Computed values

BaCaSn2Te2O12 [P312] | r²SCAN | ΔEf: -1.97 eV atom⁻¹
zirconium orthogermanate (ZrGeO4) [I4_1/amd, No. 141] | HSE | ΔEf: -2.65 eV atom⁻¹
HfScB4 [P6/mmm, No. 191] | r²SCAN | ΔEf: -1.00 eV atom⁻¹
TaTiCaLiO6 [P-1, No. 2] | r²SCAN | ΔEf: -3.17 eV atom⁻¹
Gd2ZnAs2O [R-3m] | LAK | ΔEf: -1.76 eV atom⁻¹
Hf2YK2O2N3 [R-3m, No. 166] | r²SCAN | ΔEf: -2.15 eV atom⁻¹
Tl3AsTe3 [P213] | r2SCAN+rVV10 | ΔEf: -0.23 eV atom⁻¹
Sr3La2Ge2S4 [R-3m] | r2SCAN+rVV10 | ΔEf: -2.01 eV atom⁻¹
In5KTe6 [P-3m1, No. 164] | r2SCAN+rVV10 | ΔEf: -0.53 eV atom⁻¹
Au4SiO8 [P-4m2, No. 115] | r2SCANh | ΔEf: -0.57 eV atom⁻¹
Ni2CoSi6 [P-3m1, No. 164] | r²SCAN | ΔEf: -0.41 eV atom⁻¹
In3CuSe5 [P1, No. 1] | r2SCAN+rVV10 | ΔEf: -0.61 eV atom⁻¹
Si3C4 [Pna2_1, No. 33] | r²SCAN | ΔEf: 0.85 eV atom⁻¹
disodium trisulfide (Na2S3) [C2/c, No. 15] | r2SCAN+rVV10 | ΔEf: -0.83 eV atom⁻¹ [lab value: Na2S3 (phase not stated): formation enthalpy -103.4 kcal/mol (298 K)]
InMg23Sr6 [Fm-3m, No. 225] | r²SCAN | ΔEf: -0.08 eV atom⁻¹
Cu5Cs3O4 [C2/m, No. 12] | r2SCAN+U | ΔEf: -0.97 eV atom⁻¹